First-principles data

tetragonal strontium rhodium tin antimonide (SrRh2SnSb) (space group P4/nmm, no. 129) by r2SCAN → principal EFG component V_zz at the Sb site -5.10 ×10²¹ V/m², η_Q(Sb) 0.00, magnitude of C_Q(Sb) 66.9 MHz, highest-frequency Sb NQR line 20.1 MHz
monoclinic La4N2Te3 (space group C2/m, no. 12) by r2SCAN+rVV10 → principal EFG component V_zz at the N site -1.65 ×10²¹ V/m², η_Q(N) 0.47, magnitude of C_Q(N) 0.816 MHz, highest-frequency N NQR line 0.708 MHz
CsCdIBr2 (space group P21/m) by r2SCAN+rVV10 → principal EFG component V_zz at the Cs site 3.97 ×10²¹ V/m², η_Q(Cs) 0.17, magnitude of C_Q(Cs) 0.329 MHz, highest-frequency Cs NQR line 0.070 MHz, principal EFG component V_zz at the Cd site 14.0 ×10²¹ V/m², η_Q(Cd) 0.42
ScMnZn17 (space group R3m) by r2SCAN → principal EFG component V_zz at the Sc site 0.68 ×10²¹ V/m², η_Q(Sc) 0.00, magnitude of C_Q(Sc) 3.63 MHz, highest-frequency Sc NQR line 0.777 MHz, principal EFG component V_zz at the Mn site 2.55 ×10²¹ V/m², η_Q(Mn) 0.00
hexagonal Zr4InC2Te (space group P-6m2, no. 187) by r2SCAN → principal EFG component V_zz at the In site -27.9 ×10²¹ V/m², η_Q(In) 0.00, magnitude of C_Q(In) 520 MHz, highest-frequency In NQR line 86.7 MHz, principal EFG component V_zz at the C site 0.17 ×10²¹ V/m², η_Q(C) 0.00
orthorhombic TlOBr (space group Pmmn, no. 59) by r2SCAN+rVV10 → principal EFG component V_zz at the O site 4.96 ×10²¹ V/m², η_Q(O) 0.11, magnitude of C_Q(O) 3.07 MHz, highest-frequency O NQR line 0.920 MHz
triclinic C31H16BF13N2 (space group P1, no. 1) by r2SCAN+rVV10 → principal EFG component V_zz at the B site -0.171 ×10²¹ V/m², η_Q(B) 0.82, magnitude of C_Q(B) 0.168 MHz, highest-frequency B NQR line 0.093 MHz
trigonal sodium calcium vanadium chloride (NaCaVCl6) (space group P-31c, no. 163) by r2SCAN+U+rVV10 → principal EFG component V_zz at the Na site 0.00 ×10²¹ V/m², principal EFG component V_zz at the Ca site 1.28 ×10²¹ V/m², η_Q(Ca) 0.00, magnitude of C_Q(Ca) 1.27 MHz, highest-frequency Ca NQR line 0.271 MHz, principal EFG component V_zz at the V site 7.33 ×10²¹ V/m²
hexagonal K2Zn2SbAs (space group P-6m2, no. 187) by r2SCAN+rVV10 → principal EFG component V_zz at the K site -0.89 ×10²¹ V/m², η_Q(K) 0.00, magnitude of C_Q(K) 1.30 MHz, highest-frequency K NQR line 0.651 MHz, principal EFG component V_zz at the Sb site -4.07 ×10²¹ V/m², η_Q(Sb) 0.00
SrGa2Sb2 (space group R-3m) by r2SCAN+rVV10 → principal EFG component V_zz at the Sr site 0.99 ×10²¹ V/m², η_Q(Sr) 0.00, magnitude of C_Q(Sr) 7.33 MHz, highest-frequency Sr NQR line 1.22 MHz, principal EFG component V_zz at the Ga site -5.63 ×10²¹ V/m², η_Q(Ga) 0.00
orthorhombic dysprosium iron oxide (Dy3FeO6) (space group Cmc21, no. 36) by r2SCAN+U → principal EFG component V_zz at the Fe site -5.59 ×10²¹ V/m², η_Q(Fe) 0.11
rhombohedral MnIn2GeO6 (space group R3, no. 146) by r2SCAN+U → principal EFG component V_zz at the Mn site 3.13 ×10²¹ V/m², η_Q(Mn) 0.00, magnitude of C_Q(Mn) 25.0 MHz, highest-frequency Mn NQR line 7.50 MHz, principal EFG component V_zz at the Ge site 0.85 ×10²¹ V/m², η_Q(Ge) 0.00